Calculated properties

alpha-quartz SiO2 (P3221), interstitial O next to interstitial O, charge 0, spin 1, about C1 symmetry, nucleus: O with 2 Si at 1.61 to 1.62 Å, 3.2 Å from the atom with the most spin
functional: DD-PBE0 on HSE06 geometries
isotropic ¹⁷O hyperfine coupling a: -1.17 MHz
axial ¹⁷O hyperfine coupling b (A∥ = a + 2b): -0.88 MHz
quadrupole coupling eQVzz/h of ¹⁷O: -5.69 MHz
net spin on the atom (in its Voronoi cell): 0.006 electrons

monoclinic HfO2 (P21/c), F on O's site next to N on O's site, charge +1, spin 1/2, on the O site with 3 Hf at a mean 2.08 Å and the O site with 3 Hf at a mean 2.08 Å, about C1 symmetry, nucleus: O with 3 Hf at 2.03 to 2.15 Å, 2.72 Å from the atom with the most spin
functional: r²SCAN on HSE06 geometries
remark: this charge is never the stable one; in a test radical the isotropic part was over 25% off the all-electron value
isotropic ¹⁷O hyperfine coupling a: -18.3 MHz
axial ¹⁷O hyperfine coupling b (A∥ = a + 2b): -8.32 MHz

alpha-Al2O3 (#167), silicon on the aluminum site (SiAl), charge 0, spin 1/2, about C3 symmetry, nucleus: O with 3 Al at 1.80 to 1.92 Å, 2.32 Å from the atom with the most spin, mean of 3 alike
functional: HSE06
remark: this charge is never the stable one
isotropic ¹⁷O hyperfine coupling a: -101 MHz
axial ¹⁷O hyperfine coupling b (A∥ = a + 2b): -12.3 MHz
quadrupole coupling eQVzz/h of ¹⁷O: 2.42 MHz
field-gradient asymmetry η: 0.77
net spin on the atom (in its Voronoi cell): 0.089 electrons
net s spin on the atom (in its PAW sphere): 0.011 electrons

β-Ga2O3, defect pair of nitrogen on the oxygen site and nitrogen on the oxygen site (NO–NO), charge -1, spin 1/2, on the O site with 3 Ga at a mean 1.87 Å and the O site with 3 Ga at a mean 1.87 Å, about C2h symmetry, nucleus: O with 4 Ga at 1.88 to 2.15 Å, 2.88 Å from the atom with the most spin, mean of 4 alike
functional: HSE06
remark: this charge is never the stable one
isotropic ¹⁷O hyperfine coupling a: 4.56 MHz
axial ¹⁷O hyperfine coupling b (A∥ = a + 2b): -0.19 MHz
net spin on the atom (in its Voronoi cell): -0.003 electrons
net p spin on the atom (in its PAW sphere): -0.002 electrons

baddeleyite (ZrO2), arsenic on the zirconium site (AsZr), charge 0, spin 1/2, about C1 symmetry, nucleus: O with 1 As at 1.79 Å and 2 Zr at 2.14 to 2.16 Å, 1.79 Å from the atom with the most spin
functional: DD-PBE0 on HSE06 geometries
remark: this charge is never the stable one
isotropic ¹⁷O hyperfine coupling a: -1.01 MHz
axial ¹⁷O hyperfine coupling b (A∥ = a + 2b): -7.10 MHz
quadrupole coupling eQVzz/h of ¹⁷O: -5.40 MHz
net spin on the atom (in its Voronoi cell): 0.037 electrons

HfSiO4 (#141), hafnium vacancy defect (VHf), charge +2, spin 1, about C2 symmetry, nucleus: O with 1 Si at 1.60 Å and 2 Hf at 2.14 to 2.29 Å, 2.78 Å from the atom with the most spin, mean of 2 alike
functional: PBEsol on HSE06 geometries
remark: the state is in doubt
isotropic ¹⁷O hyperfine coupling a: -0.58 MHz
axial ¹⁷O hyperfine coupling b (A∥ = a + 2b): -3.82 MHz
quadrupole coupling eQVzz/h of ¹⁷O: -2.22 MHz
net spin on the atom (in its Voronoi cell): 0.046 electrons

InGaZnO4 (#10), defect pair of interstitial fluorine and fluorine on the oxygen site (F_i–F_O), Ga and Zn ordered in rows, charge +2, spin 1, on the O site with 2 Ga and 2 Zn at a mean 1.99 Å, about C1 symmetry, nucleus: O with 1 Ga at 1.90 Å and 2 Zn at 2.00 Å, 6.61 Å from the atom with the most spin
functional: PBEsol on HSE06 geometries
remark: the defect's images may have set the spin's place
isotropic ¹⁷O hyperfine coupling a: -20.8 MHz
axial ¹⁷O hyperfine coupling b (A∥ = a + 2b): -28.1 MHz
quadrupole coupling eQVzz/h of ¹⁷O: -4.66 MHz
net spin on the atom (in its Voronoi cell): 0.358 electrons

rutile (TiO2), oxygen vacancy defect (VO), charge +1, spin 1/2, about Cs symmetry, nucleus: O with 3 Ti at 1.87 to 1.99 Å, 1.99 Å from the atom with the most spin
functional: HSE06
remark: the defect's images may have set the spin's place; its structure isn't quite that of the measured centre
isotropic ¹⁷O hyperfine coupling a: 6.84 MHz
axial ¹⁷O hyperfine coupling b (A∥ = a + 2b): -3.25 MHz
net spin on the atom (in its Voronoi cell): 0.017 electrons
net s spin on the atom (in its PAW sphere): -0.001 electrons
net p spin on the atom (in its PAW sphere): -0.009 electrons